Calculated properties

* SiOCH, modeled as methylated amorphous SiO2 with 2.8 Si-CH3 and 1.4 OH per nm², reaction O-H* + Ru(tmm)(CO)3 → O-Ru(CO)3(tmm·H)* (Ru(tmm)(CO)3 = tricarbonyl(trimethylenemethane)ruthenium) at a full inhibitor layer of octylphosphonic acid (bound by OctPO3H2 + OH* → PC8H18O3* + H2O; 0.7 per nm²), 1.45 nm² cell: r2SCAN+rVV10 (remark: one patch of a glass that a learned potential made; the slab may have a lower form) Bader charge of the reacting O atom at the transition state -1.44 e, Bader charge of the reacting H atom at the transition state 0.51 e, Bader charge of the reacting Ru atom at the transition state 0.99 e, Bader charge of the reacting C atom at the transition state -0.18 e